DFT-PBEsol gives MnPt15 (space group Pm-3m) a mean atomic volume of 15.1 Å³/atom.

HSE06+BSE gives neon (space group Im-3m) (at 2 GPa) a lowest direct exciton binding energy of 3.667 eV, an optical gap (lowest bright exciton) of 11.45 eV and an index of refraction n at a wavelength of 589 nm accounting for electron-hole attraction of 1.188. In the lab, Ne (solid, Fm-3m) at ambient pressure shows an exciton binding energy of 4.1 eV (single crystal, n=1 Frenkel exciton).

DFT (LDA) gives C12H12Br2Cl2CuN2 (space group P-1) a calculated electronic band gap of 0.52 eV.

MEAM (force field) gives CrCo3 (space group Pmmm) a bulk modulus B of 200 GPa.

BEEF-vdW predicts that Au2Ag6Sb (space group Immm) (remark: doubtful) has a density of states within about 0.2 eV of the Fermi energy of 0.276 states/eV per atom.

hybrid DFT (HSE06) predicts that HoFe3Au2 (space group P6/mmm) (on the lattice of HoFe3Cu2) (remark: doubtful: the run may have ended in a false, metastable or unconverged electronic or spin state) has a net magnetic moment μ of 1.98 μB/atom.

rVV10 gives C4Se6 (space group P21/c) (at 2 GPa) (remark: doubtful) a reciprocal of the direction-averaged inverse hole effective mass of 1.268 m₀.

DFT-PBEsol gives EuAg2Ga2 (space group I4/mmm) a formation energy of -0.37 eV atom⁻¹.

vdW-DF2 gives MoPd4 (space group I4/m) a mean atomic volume of 16.6 Å³/atom.

rVV10 gives CoSnBi (space group R-3m) an elastic modulus C33 of 58.29 GPa, an elastic modulus C44 of 30.52 GPa, a ν_H of 0.335, a longitudinal wave velocity of the polycrystalline aggregate of 3.134 km s⁻¹, a transverse acoustic velocity v_T in polycrystalline form of 1.562 km s⁻¹ and a Debye temperature from elastic wave velocities of 183.4 K.

SCAN predicts that LiAgAlInS4 (space group I-4) (+1.5% shear strain between [001] and [100]) has a calculated electronic band gap of 2.29 eV.

DFT (LDA) predicts that CaFe3O4 (space group Pm-3m) (spins parallel) has a mean atomic volume of 10.1 Å³/atom.